the reaction AlH3Cl* + NiCl* → AlH2Cl* + NiHCl* on Al-terminated NiAl(100); optB88-vdW//rev-vdW-DF2 (remark: the same calculation in rev-vdW-DF2 missed its lab check); reaction barrier referenced to the separately adsorbed reactants: 0.49 eV
the reaction CHCHCHCHCCH* + O* → CHCCHCHCCH* + OH* on W(110); r2SCAN+rVV10//rev-vdW-DF2 (remark: the same calculation in rev-vdW-DF2 missed its lab check); reaction barrier referenced to the separately adsorbed reactants: 1.85 eV
NH3 + O → NH2 + OH reaction with all species adsorbed on Pt(111); rev-vdW-DF2 (remark: this method missed its lab check; the saddle is mainly another motion than the bond's breaking); reaction barrier referenced to the separately adsorbed reactants: 1.88 eV
CH2CH(O)CCH + O → CHCCH(CH)O + OH reaction with all species adsorbed on Ir(100); rev-vdW-DF2 (remark: this method missed its lab check); reaction barrier referenced to the separately adsorbed reactants: 1.01 eV
surface step Al(C2H5)3I* + Cu* → Al(C2H5)2I* + Cu(C2H5)* on the Al/Cu-terminated (101) surface of θ-CuAl2; rev-vdW-DF2 (remark: this method missed its lab check; a lower path, on which other bonds change too, may exist; only an estimate, as no saddle converged); reaction barrier referenced to the separately adsorbed reactants: 0.55 eV
the reaction Al(CH3CH(CH2)CH3)3* + RuCl4* → Al(CH3CH(CH2)CH3)3Cl* + RuCl3* on Al/Ru-terminated RuAl(110); r2SCAN+rVV10//rev-vdW-DF2 (remark: the same calculation in rev-vdW-DF2 missed its lab check; only an estimate, as no saddle converged; the slab's lower magnetic state isn't used; further bonds break past the saddle); reaction barrier referenced to the separately adsorbed reactants: 1.93 eV
reaction CuH* + H* → Cu* + H2* on Al/Cu-terminated η2-CuAl(001) (axes b < c < a); rev-vdW-DF2 (remark: this method missed its lab check; the saddle is only one stage's, and another may be higher; a lower minimum lies just before the saddle; DFT didn't follow the whole path; the top lies below the separated reactants or products); reaction barrier referenced to the separately adsorbed reactants: 0.88 eV
the reaction MoO(NH2)Cl3* + H* → MoO(NH2)Cl2* + HCl* on Mo/N-terminated β-Mo2N(001); r2SCAN+rVV10//rev-vdW-DF2 (remark: the same calculation in rev-vdW-DF2 missed its lab check; a much lower path may exist; the path's real top is probably higher; only an estimate, as no saddle converged); reaction barrier referenced to the separately adsorbed reactants: 4.50 eV
the reaction HfI4* + H* → HfI3* + HI* on Hf/N-terminated HfN(100); optB88-vdW//rev-vdW-DF2 (remark: the same calculation in rev-vdW-DF2 missed its lab check; freeing the products takes more than this barrier; a reactant or product has no intact minimum); reaction barrier referenced to the separately adsorbed reactants: 2.74 eV
reaction of adsorbed MoOCl4 with adsorbed SiI3 to adsorbed MoOCl3 and adsorbed SiClI3 on Mo/Si-terminated tetragonal MoSi2(110); optB88-vdW//rev-vdW-DF2 (remark: the same calculation in rev-vdW-DF2 missed its lab check; close to its periodic image, so may depend on the cell's size); reaction barrier referenced to the separately adsorbed reactants: 0.91 eV
Langmuir–Hinshelwood step HI* + O* → OH* + I* on Si/Ti-terminated Ti5Si3(0001); rev-vdW-DF2 (remark: this method missed its lab check; the program warned about an electronic state; an adsorbed atom has sunk below the surface; the barrier may be far too high, as the path may not begin at the reactant's lowest pose); reaction barrier referenced to the separately adsorbed reactants: 0.73 eV
Ti(CH3)Cl3* + SiCl3* → Ti(CH3)Cl2* + SiCl4* on Si-terminated C49-phase TiSi2(021), indexed in the a < c < b setting; RPBE//rev-vdW-DF2 (remark: an adsorbed state has a lower form, perhaps behind a barrier; the path may rise further; only an estimate, as no saddle converged; further bonds break past the saddle); reaction barrier referenced to the separately adsorbed reactants: 0.47 eV
the reaction CH2CHCH(CH2)O* + O* → CH2CCH(CH2)O* + OH* on Rh(100); r2SCAN+rVV10//rev-vdW-DF2 (remark: the same calculation in rev-vdW-DF2 missed its lab check); reaction barrier referenced to the separately adsorbed reactants: 1.38 eV
the reaction ZrCpCl3* + H* → ZrCl3* + CpH* on Al-terminated D023-ZrAl3(110); rev-vdW-DF2 (remark: this method missed its lab check; only an estimate, as no saddle converged); reaction barrier referenced to the separately adsorbed reactants: 1.89 eV
reaction of adsorbed CoCl2 with adsorbed hydrogen to form adsorbed CoCl and adsorbed HCl on Al/Co-terminated CoAl(110) carrying 6.6 preadsorbed H atoms per nm², surface cell area 0.91 nm²; RPBE//rev-vdW-DF2 (remark: only an estimate, as no saddle converged); reaction barrier referenced to the separately adsorbed reactants: 0.97 eV; reverse activation energy relative to the separately adsorbed products: 0.32 eV; ΔETS relative to the clean surface (gas-phase reference for both): -0.37 eV
step HCOOH* + O* → HCOO* + OH* on Mo(110) with a preadsorbed O coverage of 6.2 nm⁻², surface cell area 1.12 nm²; optB88-vdW//rev-vdW-DF2 (remark: the same calculation in rev-vdW-DF2 missed its lab check on clean surfaces' barriers; the layer rearranges into a higher form than its reference, and a lower one may exist); reaction barrier referenced to the separately adsorbed reactants: 0.25 eV